DFT results

* WTe2, sheet: DFT-PBE E_vac − EF 4.43 eV
* PtCu3Sn4 (P2/m, no. 10), (010) plane strained biaxially by -2%: DFT-PBE (remark: doubtful) DOS near EF (about ±0.2 eV) 0.342 states/eV per atom, strain energy per atom 5.647 meV/atom
* Cd2SSe (P3m1), +3% biaxial strain in the (11-20) plane: Stillinger-Weber (force field) frequency of the lowest Γ-point optical mode (negative values denote imaginary frequencies) 81.65 cm^-1
* B2Al4N3Sb3 (P3m1, no. 156): r²SCAN+rVV10 mean atomic volume 16.0 Å³ per atom
* ordered Sn0.5Si0.5O2 (Pmma, no. 51), pressure: 6 GPa: GLLB-SC (remark: doubtful) directionally averaged hole effective mass (harmonic mean) 1.606 mₑ
* WMoSe4 (P-6m2), +1% biaxial strain in the (0001) plane: SevenNet-l3i5+D3(BJ) (machine-learned potential) mean atomic volume 20.3 Å³ per atom
* InAl2B3N6 (Amm2, no. 38): PET-OMAD-S+D3(BJ) (machine-learned potential) frequency of the lowest Γ-point optical mode (negative values denote imaginary frequencies) -383.5 cm^-1
* Al2Cu (I4/mmm, no. 139), pressure: 9 GPa: revTPSS computed energy gap 0.00 eV; vs observed: Al2Cu (Al2Cu type, I4/mcm) at ambient pressure: band gap = 0 eV (a metal, no gap)